Relaxed structures from a DFT study of interstitial Na at the perfect screw dislocation in CdTe (F-43m)

They can include metastable forms and reference structures, such as a clean host or a free molecule. Learned potentials proposed many of the starting structures, and made any amorphous part.

The defect in the dipole's cell (Cd288NaTe288, charge +3), relaxed in r2SCAN:
577
Lattice="24.4714 -22.6404 2.3182 23.7863 22.6404 -2.3204 0 0 18.5481" pbc="T T T"
Te 14.294 10.767 -1.087
Cd 16.976 11.682 -0.905
Te 17.005 14.517 -0.93
Cd 30.322 8.116 -0.786
Cd 33.031 11.894 -0.847
Te 27.669 7.115 -0.679
Cd 22.315 7.934 -0.675
Te 22.343 10.77 -0.665
Te 30.354 10.942 -0.705
Cd 19.714 15.39 -0.656
Cd 24.999 11.771 -0.624
Te 25.004 14.607 -0.455
Cd 27.663 15.597 -0.499
Te 19.652 18.164 -0.309
Cd 22.281 19.173 -0.325
Te 27.614 18.424 -0.178
Te 2.252 -0.469 0.322
Cd 4.915 0.523 0.342
Cd 14.453 -3.306 0.492
Te 10.279 -0.433 0.543
Cd 45.065 0.359 0.474
Te 4.881 3.346 0.589
Te 42.399 -0.697 0.684
Cd 7.553 4.291 0.772
Te 7.566 7.129 0.815
Cd 39.758 4.205 0.934
Te 39.744 7.037 1.067
Cd 10.254 8.012 1.077
Te 14.61 -11.771 1.219
Cd 36.153 -7.15 1.153
Te 36.532 -4.289 1.239
Cd 37.03 0.568 1.228
Te 37.044 3.374 1.233
Cd 12.97 11.734 1.213
Te 12.933 3.242 1.294
Cd 34.363 8.112 1.335
Cd 11.931 -6.94 1.45
Cd 12.906 0.406 1.408
Te 15.62 6.987 1.358
Te 18.318 10.759 1.429
Te 34.374 10.938 1.447
Cd 15.623 4.145 1.526
Cd 31.63 4.388 1.534
Te 31.678 7.201 1.522
Cd 18.297 7.919 1.515
Te 34.304 -0.243 1.568
Cd 26.321 8.028 1.647
Cd 20.988 11.707 1.639
Cd 29.005 11.85 1.629
Te 9.255 -7.914 1.651
Cd 34.152 -2.99 1.731
Te 20.983 3.229 1.707
Te 28.999 3.362 1.707
Te 23.664 7.036 1.651
Te 26.344 10.861 1.69
Te 20.983 14.543 1.741
Te 11.935 -4.108 1.758
Te 18.33 -0.583 1.831
Cd 23.642 4.204 1.75
Te 29.008 14.681 1.806
Cd 20.983 0.4 1.932
Cd 28.96 0.547 1.885
Cd 23.631 15.546 1.854
Cd 6.485 -3.217 2.02
Te 26.343 -0.481 1.98
Te 23.535 18.389 2.134
Cd 26.216 19.359 2.136
Te 23.832 -4.294 2.429
Te 31.802 -4.238 2.413
Cd 26.457 -3.288 2.393
Cd 18.516 -3.361 2.503
Te 6.264 -0.434 2.635
Cd 0.867 0.43 2.668
Te 29.362 -7.994 2.834
Cd 23.958 -7.114 2.772
Te 15.866 -4.298 2.815
Te 46.432 -0.6 2.765
Cd 23.974 -18.444 2.888
Te 21.299 -8.077 2.864
Cd 32.041 -7.096 2.927
Cd 8.916 0.541 2.867
Te 21.301 -19.447 2.988
Te 23.988 -15.611 3.005
Cd 26.658 -14.636 2.998
Te 26.681 -11.795 2.959
Cd 21.311 -10.907 3.006
Cd 29.35 -10.844 3.029
Cd 43.713 4.166 2.973
Cd 18.635 -14.67 3.147
Cd 15.936 -7.113 3.132
Cd 41.006 0.261 3.118
Te 8.906 3.365 3.1
Te 18.637 -11.843 3.189
Te 34.749 -11.774 3.235
Te 41.064 3.133 3.209
Te 40.507 -4.29 3.278
Te 11.592 7.056 3.421
Cd 38.405 8.043 3.398
Te 37.508 -8.052 3.477
Te 38.264 -0.489 3.536
Te 14.299 10.789 3.548
Cd 13.27 -10.783 3.561
Cd 37.941 -3.323 3.599
Cd 11.586 4.208 3.578
Cd 35.698 4.341 3.566
Te 35.71 7.16 3.632
Te 13.268 -7.95 3.721
Cd 40.18 -7.04 3.69
Cd 14.28 7.942 3.654
Cd 16.986 11.687 3.731
Te 17.009 14.531 3.683
Te 14.286 -0.658 3.846
Te 33.006 3.46 3.828
Cd 33.04 11.888 3.787
Cd 32.898 0.665 3.902
Te 16.954 3.189 3.868
Te 19.631 7.008 3.858
Cd 30.332 8.112 3.858
Te 30.364 10.937 3.931
Cd 7.895 -7.002 3.994
Cd 19.616 4.167 3.998
Cd 27.648 4.285 4.031
Te 27.679 7.112 3.959
Cd 22.303 7.957 3.956
Te 22.326 10.796 3.961
Cd 24.987 11.785 4.004
Cd 16.934 0.342 4.104
Te 25.002 3.286 4.075
Cd 19.654 15.493 4.057
Cd 27.648 15.601 4.134
Cd 10.469 -3.165 4.2
Te 30.326 -0.422 4.21
Te 24.979 14.624 4.159
Te 7.825 -4.168 4.304
Na 44.531 -2.644 4.342
Te 22.355 -0.534 4.272
Cd 24.995 0.463 4.287
Te 27.566 18.429 4.432
Te 19.632 18.312 4.564
Cd 22.329 19.294 4.572
Te 27.825 -4.261 4.72
Cd 22.502 -3.338 4.737
Cd 30.42 -3.208 4.701
Te 19.859 -4.318 4.836
Te 2.248 -0.479 4.948
Cd 4.914 0.513 4.966
Te 25.324 -8.042 5.1
Cd 27.986 -7.083 5.134
Cd 14.454 -3.303 5.126
Te 25.316 -19.378 5.197
Cd 27.99 -18.388 5.225
Cd 19.952 -7.135 5.178
Te 10.279 -0.431 5.179
Cd 45.081 0.512 5.154
Te 4.877 3.339 5.22
Te 28.013 -15.55 5.317
Cd 22.639 -14.679 5.325
Te 22.657 -11.843 5.321
Cd 25.324 -10.879 5.27
Te 33.466 -7.949 5.29
Cd 30.686 -14.59 5.438
Te 30.723 -11.742 5.36
Te 17.286 -8.063 5.442
Te 42.339 -0.618 5.449
Cd 7.549 4.288 5.406
Te 19.963 -15.643 5.45
Cd 17.294 -10.89 5.517
Cd 33.406 -10.819 5.523
Cd 39.758 4.231 5.525
Te 7.565 7.127 5.45
Cd 41.526 -3.493 5.724
Te 39.743 7.06 5.691
Cd 10.252 8.013 5.714
Te 14.61 -11.767 5.85
Cd 36.157 -7.13 5.773
Te 36.506 -4.26 5.91
Cd 37.028 0.607 5.86
Te 12.935 3.248 5.927
Te 37.046 3.409 5.87
Cd 12.964 11.724 5.851
Cd 12.907 0.41 6.042
Te 15.621 7 5.991
Cd 34.37 8.103 5.973
Cd 11.935 -6.942 6.082
Te 18.298 10.807 6.097
Te 34.378 10.93 6.084
Te 34.307 -0.224 6.211
Cd 15.624 4.155 6.161
Cd 31.652 4.364 6.169
Te 31.688 7.182 6.16
Cd 18.289 7.958 6.159
Te 9.262 -7.92 6.283
Te 20.983 3.232 6.321
Te 29.012 3.355 6.345
Te 23.664 7.042 6.271
Cd 26.321 8.031 6.274
Te 26.346 10.864 6.308
Cd 20.982 11.718 6.272
Cd 29.008 11.851 6.257
Te 11.938 -4.11 6.389
Cd 34.122 -2.965 6.384
Cd 23.639 4.21 6.379
Te 20.97 14.56 6.392
Te 29.014 14.682 6.425
Te 18.329 -0.581 6.464
Cd 28.977 0.539 6.525
Cd 23.641 15.514 6.496
Cd 6.445 -3.221 6.644
Te 26.358 -0.485 6.618
Cd 20.981 0.403 6.558
Cd 26.249 19.368 6.788
Te 23.59 18.347 6.867
Te 31.787 -4.24 7.045
Cd 26.495 -3.292 7.027
Te 23.858 -4.287 7.067
Cd 18.512 -3.36 7.137
Te 6.255 -0.437 7.267
Cd 0.899 0.473 7.283
Cd 23.963 -7.108 7.404
Te 15.865 -4.299 7.45
Te 46.482 -0.534 7.368
Cd 23.993 -18.425 7.527
Te 21.304 -8.071 7.498
Te 29.374 -7.989 7.472
Cd 8.909 0.535 7.501
Te 21.281 -19.344 7.629
Te 23.993 -15.593 7.639
Cd 26.666 -14.626 7.632
Te 26.689 -11.787 7.593
Cd 21.315 -10.9 7.64
Cd 32.057 -7.093 7.563
Cd 29.358 -10.837 7.664
Te 8.905 3.361 7.733
Cd 18.638 -14.663 7.78
Te 18.641 -11.835 7.824
Cd 15.938 -7.114 7.769
Cd 41.028 0.474 7.776
Te 34.744 -11.771 7.873
Te 41.043 3.292 7.87
Cd 38.408 8.045 8.035
Te 37.489 -8.056 8.114
Te 11.597 7.056 8.055
Cd 13.272 -10.785 8.196
Te 40.35 -4.306 8.193
Cd 37.798 -3.163 8.238
Te 38.291 -0.391 8.185
Cd 11.585 4.207 8.212
Cd 35.711 4.341 8.222
Te 14.302 10.796 8.188
Cd 40.178 -7.143 8.287
Te 35.714 7.16 8.278
Cd 14.287 7.942 8.292
Te 13.27 -7.951 8.356
Cd 16.962 11.774 8.396
Cd 33.041 11.888 8.42
Te 16.943 14.643 8.42
Te 14.283 -0.661 8.48
Te 16.952 3.183 8.499
Te 33.019 3.453 8.479
Te 19.647 6.978 8.462
Cd 30.331 8.111 8.483
Cd 7.902 -7.002 8.621
Cd 32.919 0.657 8.56
Cd 19.62 4.139 8.622
Te 27.678 7.112 8.587
Cd 22.31 7.949 8.582
Te 22.34 10.787 8.576
Te 30.364 10.937 8.56
Cd 25.004 11.765 8.636
Cd 16.931 0.336 8.738
Te 25 3.285 8.701
Cd 27.646 4.285 8.657
Cd 19.649 15.453 8.728
Cd 10.468 -3.168 8.824
Te 25.015 14.601 8.784
Cd 27.674 15.599 8.761
Te 7.822 -4.168 8.915
Te 22.35 -0.531 8.902
Te 30.34 -0.417 8.859
Cd 24.992 0.462 8.913
Te 27.618 18.426 9.059
Te 19.568 18.29 9.214
Cd 22.227 19.333 9.18
Cd 42.782 -3.303 9.28
Te 27.854 -4.249 9.367
Cd 22.498 -3.335 9.359
Cd 30.457 -3.2 9.356
Te 19.857 -4.318 9.468
Te 2.249 -0.471 9.575
Cd 4.914 0.513 9.605
Te 25.327 -8.033 9.734
Cd 45.135 0.436 9.738
Te 25.337 -19.343 9.835
Cd 19.954 -7.134 9.813
Cd 27.986 -7.073 9.764
Cd 14.454 -3.307 9.761
Te 10.273 -0.438 9.813
Cd 28.012 -18.37 9.861
Cd 25.332 -10.869 9.905
Te 33.492 -7.924 9.936
Te 4.881 3.338 9.857
Cd 19.947 -18.427 9.996
Te 28.024 -15.533 9.952
Cd 22.654 -14.659 9.966
Te 22.664 -11.826 9.957
Te 30.734 -11.728 9.997
Te 42.458 -0.55 9.968
Cd 7.552 4.282 10.041
Te 19.973 -15.6 10.095
Cd 30.698 -14.577 10.075
Te 17.287 -8.061 10.079
Te 7.562 7.122 10.087
Cd 17.295 -10.888 10.154
Cd 33.417 -10.8 10.163
Cd 39.738 4.277 10.225
Te 39.739 7.096 10.349
Cd 10.25 7.998 10.349
Cd 36.193 -7.123 10.43
Te 14.611 -11.764 10.488
Te 37.044 3.397 10.536
Cd 12.957 11.687 10.499
Cd 37.033 0.59 10.55
Te 12.929 3.238 10.562
Te 15.619 6.979 10.624
Cd 34.366 8.113 10.612
Cd 11.938 -6.945 10.716
Te 36.698 -4.27 10.666
Cd 12.902 0.401 10.677
Te 18.335 10.731 10.668
Te 34.375 10.939 10.724
Cd 15.62 4.136 10.795
Cd 31.637 4.383 10.793
Te 31.681 7.197 10.794
Cd 18.304 7.888 10.764
Te 9.263 -7.92 10.914
Te 34.328 -0.269 10.869
Te 23.665 7.028 10.899
Cd 26.323 8.017 10.909
Te 26.356 10.85 10.943
Cd 21.002 11.683 10.899
Cd 29.014 11.848 10.892
Te 11.936 -4.111 11.016
Te 20.98 3.227 10.958
Te 29.002 3.363 10.98
Cd 23.64 4.197 11.011
Te 21.039 14.525 10.999
Cd 34.271 -3.022 11.139
Te 18.327 -0.585 11.099
Te 29.025 14.679 11.06
Cd 23.695 15.531 11.113
Cd 20.979 0.397 11.194
Cd 28.967 0.547 11.157
Cd 6.487 -3.215 11.273
Te 26.348 -0.477 11.25
Te 23.641 18.36 11.412
Cd 26.29 19.377 11.397
Cd 26.467 -3.285 11.642
Te 23.84 -4.288 11.695
Te 31.855 -4.222 11.696
Cd 18.513 -3.363 11.773
Te 6.257 -0.437 11.906
Cd 0.916 0.467 11.926
Cd 23.964 -7.107 12.041
Te 46.498 -0.516 12.015
Te 21.304 -8.066 12.136
Te 29.366 -7.984 12.104
Te 15.864 -4.3 12.088
Cd 8.91 0.53 12.139
Cd 24.002 -18.41 12.169
Te 26.689 -11.78 12.23
Cd 32.04 -7.083 12.191
Te 21.324 -19.381 12.264
Te 24.002 -15.58 12.278
Cd 26.674 -14.619 12.269
Cd 21.317 -10.895 12.279
Cd 29.358 -10.834 12.297
Cd 18.643 -14.648 12.432
Cd 15.937 -7.114 12.407
Cd 41.125 0.399 12.352
Te 8.899 3.354 12.372
Te 18.642 -11.822 12.466
Te 34.735 -11.785 12.512
Te 41.07 3.232 12.494
Te 11.581 7.031 12.694
Cd 38.4 8.06 12.694
Cd 13.272 -10.783 12.835
Te 37.475 -8.087 12.792
Te 38.379 -0.46 12.824
Te 14.292 10.737 12.829
Cd 11.58 4.185 12.852
Cd 35.691 4.355 12.861
Te 35.707 7.171 12.919
Cd 14.272 7.891 12.931
Te 13.267 -7.948 12.996
Cd 17.021 11.46 13.038
Cd 37.87 -3.204 13.086
Te 14.279 -0.665 13.118
Te 16.949 3.175 13.138
Te 32.999 3.472 13.103
Te 19.636 6.972 13.109
Cd 30.326 8.115 13.124
Cd 33.036 11.892 13.062
Te 17.143 14.299 13.056
Cd 40.18 -7.346 13.189
Cd 32.899 0.679 13.171
Te 27.672 7.114 13.231
Cd 22.309 7.917 13.215
Te 22.354 10.753 13.201
Te 30.358 10.941 13.205
Cd 7.911 -7.003 13.257
Te 24.994 3.288 13.343
Cd 19.617 4.134 13.261
Cd 27.641 4.287 13.298
Cd 25.012 11.755 13.267
Cd 19.749 15.408 13.345
Cd 16.929 0.33 13.375
Te 25.036 14.589 13.408
Cd 27.689 15.6 13.397
Cd 10.487 -3.168 13.461
Te 22.348 -0.532 13.54
Te 30.328 -0.416 13.487
Te 7.844 -4.168 13.551
Cd 24.988 0.464 13.553
Te 19.794 18.237 13.736
Te 27.644 18.43 13.681
Cd 22.403 19.343 13.765
Cd 42.92 -3.269 13.892
Te 27.808 -4.26 13.982
Cd 22.501 -3.336 14
Cd 30.397 -3.207 13.95
Te 19.858 -4.317 14.107
Te 40.295 -4.519 14.154
Te 2.26 -0.47 14.223
Cd 4.923 0.514 14.249
Te 25.321 -8.036 14.373
Cd 27.982 -7.08 14.403
Cd 14.454 -3.309 14.402
Cd 45.167 0.431 14.385
Te 25.343 -19.347 14.472
Cd 28.014 -18.375 14.499
Cd 25.328 -10.872 14.543
Cd 19.953 -7.134 14.452
Te 10.272 -0.44 14.454
Te 4.882 3.339 14.498
Cd 19.971 -18.454 14.605
Te 28.017 -15.54 14.591
Cd 22.65 -14.664 14.603
Te 22.66 -11.83 14.595
Te 30.707 -11.748 14.635
Te 33.414 -7.977 14.568
Te 42.483 -0.565 14.613
Te 19.976 -15.623 14.731
Cd 30.691 -14.594 14.713
Te 17.286 -8.059 14.719
Cd 7.552 4.28 14.682
Te 7.558 7.118 14.727
Cd 17.296 -10.886 14.799
Cd 33.388 -10.845 14.804
Cd 39.755 4.237 14.842
Te 39.744 7.063 14.98
Cd 10.247 7.987 14.991
Te 14.608 -11.752 15.134
Cd 36.09 -7.186 15.07
Te 36.242 -4.287 15.148
Cd 12.948 11.672 15.129
Cd 37.071 0.585 15.158
Te 12.927 3.231 15.205
Te 37.046 3.388 15.15
Cd 12.9 0.396 15.318
Te 15.615 6.963 15.271
Cd 34.358 8.116 15.254
Cd 11.935 -6.943 15.359
Cd 15.618 4.122 15.438
Cd 31.632 4.38 15.436
Te 31.676 7.196 15.434
Cd 18.308 7.838 15.447
Te 18.351 10.672 15.393
Te 34.371 10.941 15.364
Te 34.311 -0.166 15.497
Te 23.658 7.035 15.55
Cd 21.024 11.617 15.531
Cd 29.003 11.853 15.535
Te 9.259 -7.915 15.56
Te 20.977 3.227 15.6
Te 28.998 3.36 15.618
Cd 26.315 8.028 15.552
Te 26.342 10.862 15.596
Te 21.081 14.448 15.627
Te 11.937 -4.111 15.665
Cd 33.94 -2.868 15.691
Te 18.326 -0.585 15.738
Cd 23.636 4.204 15.655
Te 29.013 14.684 15.713
Cd 23.716 15.488 15.745
Cd 20.979 0.398 15.833
Cd 28.961 0.543 15.794
Cd 6.51 -3.211 15.905
Te 26.344 -0.482 15.889
Te 23.751 18.322 16.002
Cd 26.374 19.39 16.041
Te 23.843 -4.289 16.337
Te 31.688 -4.258 16.335
Cd 26.476 -3.29 16.29
Cd 18.513 -3.363 16.411
Te 6.259 -0.435 16.552
Cd 0.913 0.47 16.569
Te 29.348 -7.994 16.749
Cd 23.96 -7.109 16.68
Te 15.864 -4.299 16.727
Te 46.504 -0.536 16.673
Cd 24.001 -18.417 16.802
Te 21.301 -8.073 16.774
Cd 8.911 0.537 16.781
Te 21.325 -19.388 16.903
Te 23.997 -15.587 16.916
Cd 26.668 -14.625 16.908
Te 26.679 -11.787 16.87
Cd 21.314 -10.902 16.918
Cd 29.347 -10.842 16.942
Cd 32.031 -7.109 16.851
Cd 43.744 4.158 16.922
Cd 15.935 -7.113 17.046
Te 40.247 -4.492 16.959
Cd 41.059 0.35 16.997
Te 8.902 3.361 17.013
Cd 18.645 -14.669 17.066
Te 18.641 -11.84 17.103
Te 34.725 -11.8 17.148
Te 41.06 3.188 17.126
Te 11.59 7.043 17.334
Cd 38.408 8.037 17.325
Te 37.449 -8.11 17.38
Cd 37.676 -3.263 17.39
Te 38.312 -0.507 17.445
Cd 13.268 -10.78 17.482
Cd 11.584 4.197 17.491
Cd 35.701 4.342 17.489
Te 35.71 7.16 17.549
Te 13.266 -7.947 17.638
Cd 40.174 -7.362 17.558
Cd 14.281 7.92 17.568
Te 33 3.487 17.75
Te 14.281 -0.664 17.758
Cd 32.881 0.699 17.838
Te 16.952 3.174 17.782
Te 19.653 6.955 17.781
Cd 7.9 -6.998 17.903
Cd 19.624 4.118 17.916
Cd 27.639 4.289 17.936
Cd 16.932 0.329 18.017
Te 24.993 3.288 17.983
Cd 10.474 -3.167 18.11
Te 30.319 -0.416 18.127
Te 7.828 -4.164 18.207
Te 22.345 -0.53 18.181
Cd 24.987 0.463 18.192
Cd 42.924 -3.36 18.31
Te 27.798 -4.26 18.645
Cd 22.497 -3.334 18.638
Cd 30.386 -3.2 18.647
Te 19.856 -4.319 18.745
Te 25.313 -8.045 19.013
Cd 27.971 -7.082 19.049
Te 25.342 -19.346 19.111
Cd 28.013 -18.371 19.137
Cd 19.952 -7.136 19.09
Te 28.018 -15.536 19.23
Cd 22.641 -14.68 19.242
Te 22.654 -11.844 19.235
Cd 25.32 -10.881 19.184
Te 33.46 -7.955 19.206
Te 30.719 -11.739 19.273
Te 19.969 -15.648 19.37
Cd 30.692 -14.586 19.352
Cd 17.294 -10.892 19.43
Cd 33.403 -10.824 19.441
Te 17.286 -8.064 19.355
